crystal	system	theory	remark	result
MeOH adsorbed on fluorinated wurtzite ZnO(10-10), with 11.9 F per nm²	coverage 0.75 per nm², intact	RPBE-D3//r²SCAN+rVV10	not checked against measurements; the surface is metastable, as it has a lower form	adsorption energy (negative if bound) -0.81 eV
NH3 adsorbed on fluorinated α-Al2O3(0001), with 15.3 bridging F per nm²	coverage 0.73 per nm², intact	RPBE-D3//r²SCAN+rVV10	not checked against measurements	adsorption energy (negative if bound) -0.13 eV
amorphous HfO2 bearing 6.7 OH per nm², with adsorbed CH2F2	coverage 0.84 per nm², intact	HSE06-D3//r²SCAN+rVV10	not checked against measurements; one small patch, and a learned potential made the glass	adsorption energy (negative if bound) -0.54 eV
MoOBr on Si-terminated tetragonal MoSi2(112)	-	r²SCAN+rVV10//rev-vdW-DF2	the same calculation in rev-vdW-DF2 missed its lab check	adsorption energy E_ads (negative = bound) -5.83 eV; formation energy relative to Mo(s), HBr(g), H2O(g) and H2(g) -2.64 eV
H2S on the clean rutile TiO2(110) surface	coverage 0.87 per nm², intact	rev-vdW-DF2//r²SCAN+rVV10	not checked against measurements; depends on the slab's thickness	adsorption energy (negative if bound) -0.73 eV
(benzene)(1,3-cyclohexadiene)ruthenium adsorbed on Si0.5Ge0.5(100)-(2×1), with one H on each dimer atom	coverage 0.82 per nm², intact	RPBE-D3//r²SCAN+rVV10	not checked against measurements; one random arrangement of the alloy; at best metastable, as a reacted form is lower in r2SCAN+rVV10	adsorption energy (negative if bound) -0.57 eV
ZrCl4 over fluorinated c-In2O3(111) (bixbyite, 3.4 F_br per nm²)	coverage 0.56 per nm², intact	HSE06-D3//r²SCAN+rVV10	not checked against measurements; a bond of the surface opens	adsorption energy (negative if bound) -2.88 eV
cyclic fragment cyclo[CH(SiCl3)CHCHCHCH] on Ru/Si-terminated RuSi(110) with CsCl-type structure	-	r²SCAN+rVV10//rev-vdW-DF2	the same calculation in rev-vdW-DF2 missed its lab check	adsorption energy E_ads (negative = bound) -1.54 eV; formation energy ΔEf with respect to gaseous HCl, SiH4, CH4 and H2 2.54 eV
AsH3 adsorbed on a free monolayer of h-BN	coverage 0.74 per nm², intact	RPBE-D3//r²SCAN+rVV10	not checked against measurements	adsorption energy (negative if bound) -0.21 eV
AlMe2Cl adsorbed on α-cristobalite SiO2(101) with 2.4 OSiMe3 and 2.4 OH per nm²	coverage 0.61 per nm², intact	ωB97M-V//r²SCAN+rVV10	not checked against measurements; distant slab atoms move, so it may depend on the cell's size; one of several forms of this termination; counts from the monomer, though the vapour can be largely dimers	adsorption energy (negative if bound) -1.30 eV
(2,4-dimethylpentadienyl)(ethylcyclopentadienyl)ruthenium adsorbed on amorphous Si3N4 with 4.3 NH2 and 4.3 NH per nm²	coverage 0.86 per nm², intact	RPBE-D3//r²SCAN+rVV10	not checked against measurements; one small patch, and a learned potential made the glass; the surface is metastable, as it has a lower form	adsorption energy (negative if bound) -0.95 eV
WO2Cl on Si-terminated tetragonal WSi2(112)	-	rev-vdW-DF2	this method missed its lab check	adsorption energy E_ads (negative = bound) -4.80 eV; formation energy relative to W(s), HCl(g), H2O(g) and H2(g) -3.03 eV
benzotriazole adsorbed on Mo(110), with half a layer of O in threefold hollows (2×1)	coverage 0.89 per nm², intact	rev-vdW-DF2	not checked against measurements	adsorption energy (negative if bound) -1.99 eV
NH2 adsorbed on Ru(0001), with a quarter layer of O in hcp hollows (2×2)	coverage 0.99 per nm², intact	r²SCAN+rVV10	not checked against measurements	adsorption energy (negative if bound) -3.06 eV
CF4 on clean C54-TiSi2(001)	coverage 0.64 per nm², intact	r²SCAN+rVV10	not checked against measurements; the thin slab distorts; the surface is metastable, as it has a lower form	adsorption energy (negative if bound) -0.31 eV
AlH3(N(CH3)3) adsorbed on Rh(111) precovered with 6.0 Cl per nm²	1.01 nm² cell	RPBE//rev-vdW-DF2	the same calculation in rev-vdW-DF2 missed its lab check on clean surfaces; an adsorbed state may be short-lived; it may split as it lands	adsorption energy E_ads (negative = bound) -2.12 eV; change in E_ads with respect to the pristine surface (positive = less strongly bound) 0.71 eV
SiMe2(OMe)2 adsorbed on bare Cu(111)	coverage 1.14 per nm², intact	vdW-DF2	the same calculation in r2SCAN+rVV10 missed its lab check	adsorption energy (negative if bound) -0.44 eV
BuSH adsorbed on bare TiN(100)	coverage 0.86 per nm², intact	r²SCAN+rVV10	this method missed its lab check	adsorption energy (negative if bound) -1.06 eV
EtOH adsorbed on Ge(100)-(2×1), with one OH and one H on each dimer, and every OH on the same side of the row	coverage 0.78 per nm², intact	HSE06-D3//r²SCAN+rVV10	not checked against measurements	adsorption energy (negative if bound) -0.80 eV
HF adsorbed on Ir(111)	-	r²SCAN+rVV10//rev-vdW-DF2	the same calculation in rev-vdW-DF2 missed its lab check	adsorption energy E_ads (negative = bound) -0.22 eV
C2H4 adsorbate on the clean (0001) surface of cobalt	coverage 1.19 per nm², intact	r²SCAN+rVV10	this method missed its lab check	adsorption energy (negative if bound) -1.38 eV
Ta(NtBu)(NEt2)3 adsorbed on hydroxylated bixbyite Y2O3(111), with 3.1 bridging OH per nm²	coverage 0.52 per nm², intact	rev-vdW-DF2//r²SCAN+rVV10	not checked against measurements	adsorption energy (negative if bound) -1.18 eV
InMe3 adsorbed on bare α-MoO3(010)	coverage 0.77 per nm², intact	HSE06-D3//r²SCAN+rVV10	not checked against measurements; the gap nearly closes, so it's sensitive to the cell and method; at best metastable, as a reacted form is lower in r2SCAN+rVV10	adsorption energy (negative if bound) -0.47 eV
CpH adsorbed on bare NiAl(110)	coverage 1.08 per nm², intact	rev-vdW-DF2	the same calculation in r2SCAN+rVV10 missed its lab check	adsorption energy (negative if bound) -0.66 eV
C2H4 adsorbed on Pt(111)	-	r²SCAN+rVV10//rev-vdW-DF2	the same calculation in rev-vdW-DF2 missed its lab check	adsorption energy E_ads (negative = bound) -1.76 eV; formation energy relative to CH4(g) and H2(g) 0.85 eV
SiMe3(OMe) adsorbed on Si(100)-(2×1), with one OH and one H on each dimer, and every OH on the same side of the row	coverage 0.85 per nm², intact	rev-vdW-DF2//r²SCAN+rVV10	not checked against measurements	adsorption energy (negative if bound) -0.69 eV
adsorbed RhF5 on Al/Rh-terminated RhAl(110)	-	r²SCAN+rVV10//rev-vdW-DF2	the same calculation in rev-vdW-DF2 missed its lab check	adsorption energy E_ads (negative = bound) -7.86 eV; formation energy relative to Rh(s), HF(g) and H2(g) -1.29 eV
MgCp2 adsorbed on AlN(0001), with NH2 on three in four of the top Al atoms and NH3 on the rest	coverage 1.00 per nm², intact	r²SCAN+rVV10	not checked against measurements; the slab has an unscreened polarization field	adsorption energy (negative if bound) -0.52 eV
SiMe3(NMe2) adsorbed on a free monolayer of MoS2	coverage 0.72 per nm², intact	r²SCAN+rVV10	not checked against measurements	adsorption energy (negative if bound) -0.54 eV
H2S on pristine freestanding graphene	coverage 0.77 per nm², intact	rev-vdW-DF2//r²SCAN+rVV10	not checked against measurements	adsorption energy (negative if bound) -0.17 eV
Zn(N(CH3)2)(C2H5) adsorbed on W(110)	-	r²SCAN+rVV10//rev-vdW-DF2	the same calculation in rev-vdW-DF2 missed its lab check; some starts fell apart, so it may be short-lived	adsorption energy E_ads (negative = bound) -3.20 eV; formation energy relative to Zn(s), CH4(g), NH3(g) and H2(g) 1.86 eV
atomic O adsorbed on fluorinated β-Ga2O3(010), with 2.9 terminal F and 8.7 bridging F per nm²	coverage 0.73 per nm²	HSE06-D3//r²SCAN+rVV10	not checked against measurements; the surface is metastable, as it has a lower form; a bond of the surface opens	adsorption energy (negative if bound) -1.32 eV; adsorption energy relative to ½ O2 1.39 eV